DFT results

Calculations on one Kr atom in non-crystalline LaAlO3 (at one cell's bottleneck, in a ring of 1 Al, 4 La and 5 O atoms, centred 1.32 Å from the nearest atom of the undisturbed glass, closest contact Kr to O 2.73 Å) with PBE0-D3(BJ) on r²SCAN+rVV10 geometries (remark: not checked against measurements; a learned potential made the glass; bonds of the glass change; a lower path may be missing) yield an overall permeation barrier along the optimal minimum-energy path (MEP) through the glass, referenced to the isolated gas species of 4.83 eV.